Computed values

When an antiparallel bilayer of PtS2 on GaS in AbbA CbA stacking (sites lettered from the bottom, anions in capitals, strained to a common lattice) is calculated with r²SCAN+rVV10 (remark: not checked against measurements), the energy relative to AbbA BaC stacking is -1.18 meV per unit cell, the interlayer spacing between the facing atomic planes is 3.041 Å, the electrostatic potential step (vacuum above minus below) is -183.7 mV, the interlayer shear mode of rigid layers is 17.8 cm-1, the interlayer breathing mode of rigid layers is 27.3 cm-1 and the electron transfer from the lower layer to the upper is 5.30 ×10¹² cm⁻².